Calculated properties

clean (110) surface of tungsten in comparison with amorphous SiO2 bearing 4.1 OH per square nanometer, initial uptake of Hf(NO3)4 after the inhibitor acetylacetone (enol) (100 Pa; a layer with a one-molecule gap in each cell wherever it stays), partial pressure of the precursor: 10 Pa by transition-state theory on r²SCAN+rVV10 (no better than guessing on published processes) (remark: this method missed its lab check on sticking probabilities; first steps on ideal surfaces, not a film's selectivity; one patch of a glass that a learned potential made; the slab has a lower form; this approach missed its lab check on selectivity; uptake on W(110) may be too high) → decadic logarithm of the uptake rate ratio r(W(110))/r(SiO2) at 250 °C 2.6, decadic logarithm of the uptake rate ratio r(W(110))/r(SiO2) at 350 °C 3.2